r²SCAN ΔSCF predicts that an In atom (neighbours O at 2.14, 2.15, 2.20, 2.20 and 2.31 Å; H at 1.89 Å; nearest metal Zn at 3.05 Å; 1.89 Å from the defect) at interstitial H (charge -1; as H on metal; nearest metals In at 1.9 Å, In at 2.2 Å, Ga at 2.8 Å, Zn at 2.9 Å and In at 2.9 Å) in amorphous In-Ga-Zn oxide (In:Ga:Zn = 3:1:1) (remark: not checked against measurements; a learned potential made the glass; usually not the lowest form at this charge; without the cell's charged background, about 0.2 eV higher per unit of positive charge) has an In 3d core-level binding energy shift relative to the In average in the defect-free film of -0.43 eV.